Crystal  Symmetry  System  Theory  Remark  Substitution energy E$_{sub}$ [eV]
GeSc2Te4  -  Hg substituting for Sc in a sheet, 1 in 8  PBEsol  -  3.05
triclinic Ge$_7$Si$_5$  P1, no. 1  Bi$_{\mathrm{Ge}}$ (next to 3 Ge and 1 Si), 1-in-21 replacement  PET-OMAD-S (machine-learned potential)  -  1.20
trigonal SnSi$_4$C$_5$  P3m1, no. 156  B$_{\mathrm{C}}$ (site 3 of 5), 1-in-15 replacement  PBE  doubtful  1.71
trigonal In$_3$GaSe$_3$S  P3m1, no. 156  P$_{\mathrm{S}}$, 1-in-4 replacement  LDA  doubtful: it includes the strain energy of another functional's geometry  1.76
rhombohedral Sn$_2$SSe  R$\bar{3}$m, no. 166  Sb$_{\mathrm{Se}}$, 1-in-7 replacement  RPBE  doubtful: it includes the strain energy of another functional's geometry  0.89
tetragonal GeSi$_5$N$_8$  I$\bar{4}$, no. 82  O$_{\mathrm{N}}$ (next to 1 Ge and 2 Si), 1-in-16 replacement  PBEsol  doubtful: it includes the strain energy of another functional's geometry  -0.25
hexagonal Ge2Sb2Te5  P-3m1  Si substituting for Sb, 1 in 8  optB88-vdW  doubtful: it includes the strain energy of another functional's geometry  0.70
monoclinic WMoSi$_4$  P2$_1$/m, no. 11  As$_{\mathrm{Si}}$ (next to 2 Mo, 5 Si and 3 W), 1-in-16 replacement  PBEsol  -  1.19
trigonal Li$_6$CdTl$_5$  P3m1, no. 156  Sn$_{\mathrm{Tl}}$ (site 5 of 5), 1-in-15 replacement  revTPSS  doubtful: it includes the strain energy of another functional's geometry  -0.39
monoclinic Pb$_3$ZrTi$_2$O$_9$  Cm, no. 8  F$_{\mathrm{O}}$ (site 3 of 6), 1-in-18 replacement  RPBE  doubtful: it includes the strain energy of another functional's geometry  -0.24
rhombohedral RbCl  R$\bar{3}$m, no. 166  S$_{\mathrm{Cl}}$, +1% (111) epitaxial strain, dopant fraction 1/16  PBE+D3(BJ)  doubtful: it includes the strain energy of another functional's geometry  3.44
tetragonal Ga$_3$SbS$_4$  I4/mmm, no. 139  Sn$_{\mathrm{Sb}}$, 1-in-4 replacement  PBEsol  doubtful  -0.53
2H-MoSe$_2$  P6$_3$/mmc, no. 194  W$_{\mathrm{Mo}}$, 1-in-8 replacement  vdW-DF-C09  doubtful: it includes the strain energy of another functional's geometry  0.45
InAlN2  P3m1  Hg substituting for Al (site 1 of 3), 1 in 9  PET-OMat-S+D3(BJ) (machine-learned potential)  -  5.23
cubic Zn$_4$TeSe$_3$  P$\bar{4}$3m, no. 215  Li$_{\mathrm{Zn}}$, 1-in-16 replacement  PBE  -  -0.04
trigonal Nb$_2$S$_3$Se  P3m1, no. 156  As$_{\mathrm{Se}}$, 1-in-4 replacement  PBE+D3(BJ)  -  1.50
rhombohedral PbCdTe$_2$  R3m, no. 160  Au$_{\mathrm{Cd}}$, 1-in-7 replacement  PBE+D3(BJ)  doubtful  0.92
trigonal Sn$_2$SiGe$_3$  P3m1, no. 156  Bi$_{\mathrm{Sn}}$ (next to 3 Ge and 1 Sn), 1-in-12 replacement  PBE  doubtful  0.71
Sc2InGaO6  Cm  F substituting for O (next to 1 Ga), 1 in 18  PBEsol  doubtful: it includes the strain energy of another functional's geometry  0.75
orthorhombic Si$_2$CGe  Pmm2, no. 25  Sb$_{\mathrm{Si}}$ (next to 2 Ge and 2 Si), 1-in-16 replacement  PBE+rVV10L  doubtful: it includes the strain energy of another functional's geometry  1.42
cubic GaAs  -  Fe$_{\mathrm{Ga}}$, 1-in-16 replacement  PBE  -  1.78
GaTeCl  -  Sn$_{\mathrm{Ga}}$ in a sheet, 1-in-12 replacement  LDA  -  1.31
HfTiSbP  P63mc  Cl substituting for P, 1 in 8  PBE  -  2.03
trigonal In$_5$AlN$_6$  P3m1, no. 156  Si$_{\mathrm{In}}$ (site 1 of 5), 1-in-15 replacement  PBE  doubtful  -2.35
W2S3Se  P3m1  Bi substituting for W (next to 6 S), 1 in 8  r2SCAN+rVV10  doubtful: it includes the strain energy of another functional's geometry  6.02
trigonal Ta$_3$Nb$_3$C$_2$B$_4$  P$\bar{3}$m1, no. 164  Cl$_{\mathrm{C}}$, 1-in-6 replacement  PBEsol  doubtful  1.03
cubic Al$_3$GaN$_4$  Pm$\bar{3}$m, no. 221  Se$_{\mathrm{N}}$ (next to 6 Al), 1-in-16 replacement  LDA  doubtful: it includes the strain energy of another functional's geometry  7.93
beta-Si3N4  P63/m  Sb substituting for Si, 1 in 12  PET-OMat-S (machine-learned potential)  -  6.38
B20 NiSi  P2$_1$3, no. 198  Pt$_{\mathrm{Ni}}$, 1-in-16 replacement  PET-OMat-S (machine-learned potential)  -  0.30
MgCdZn4O6  P3m1  In substituting for Zn (site 4 of 4), 1 in 12  PBE+D3  doubtful: it includes the strain energy of another functional's geometry  0.21
trigonal In$_2$GaAl$_3$N$_6$  P3m1, no. 156  S$_{\mathrm{N}}$ (site 4 of 6), 1-in-18 replacement  PBE  -  1.53
beta-Bi$_2$Ti$_4$O$_{11}$  -  Si$_{\mathrm{Bi}}$, 1-in-4 replacement  PET-OMat-S (machine-learned potential)  -  -0.69